Computed values

Formula & Space group & System & Method & Remark & Result \\
\hline
Sn5ZnS3Se3 & R3 & - & GGA-PBEsol & - & lowest optical phonon at the zone centre (negative if imaginary) -47.97 cm⁻¹ \\
BeHg3S2Se2 & Fmm2 & - & optPBE-vdW & - & transverse speed of sound in a polycrystal 1.619 km/s; elastic Debye temperature 184.5 K \\
CsKTe & #216 & - & HSE & - & volume 53.6 Å³/atom \\
CaZnOS & P63mc & -0.75% uniaxial strain along [11-20] & r²SCAN+D3(BJ) & - & lowest optical phonon at the zone centre (negative if imaginary) 72.87 cm⁻¹; mean electronic relative permittivity 4.452; long-wavelength refractive index (mean over directions) 2.110 \\
Pb3Ta2O8 & R-3m & on the lattice of Ba3Ta2O8 & GGA-PBEsol & - & lowest optical phonon at the zone centre (negative if imaginary) -55.71 cm⁻¹ \\
Hg2Zn3Se4Te & R3m & - & BEEF-vdW & - & shear modulus (Hill average) 14.80 GPa; Young's modulus (Hill average) 39.82 GPa; elastic constant C11 66.70 GPa; elastic constant C12 31.16 GPa; elastic constant C13 27.71 GPa; elastic constant C33 79.91 GPa \\
MgAg$_{2}$SiTe$_{4}$ & #121 & biaxial ε$_{∥}$ = -3%, (100) plane & HSE & - & lattice constant c 12.32 Å; density 5.264 g/cm³; mean distance to the nearest neighbour 2.618 Å; shortest distance from Ag to its first shell of neighbours 2.755 Å; longest distance from Ag to its first shell of neighbours 2.767 Å; strain normal to the (100) plane 3.833 % \\
Ta$_{3}$GeC & #63 & - & GGA-PBEsol & - & bulk modulus 244 GPa \\
TiCuAl$_{2}$ & #123 & - & WC & - & density of states within about 0.2 eV of the Fermi level 0.466 states/eV per atom; mean Fermi velocity 4.562 10⁵ m/s \\
Ge$_{3}$S$_{4}$Te$_{2}$ & #164 & - & rVV10 & without LO-TO splitting & highest zone-center phonon 347 cm-1 \\
WTlOI$_{4}$ & #12 & - & vdW-DF3-opt2 & - & volume 30.9 Å³/atom \\
RuIr3 & Pmmm & - & HSE & - & density of states within about 0.2 eV of the Fermi level 0.650 states/eV per atom \\
Pd$_{5}$Cd & #65 & - & r²SCAN & without LO-TO splitting & highest zone-center phonon 202 cm-1 \\
KO$_{8}$ & #107 & - & HISS & - & theoretical band gap 0.00 eV \\
AgAl$_{7}$ & #225 & - & r²SCAN & - & resistivity at 300 K 7.1 μΩ cm \\
Sb4SSe3Te2 & R3m & - & MACE-MPA-0+D3(BJ) (machine-learned potential) & - & volume 27.3 Å³/atom \\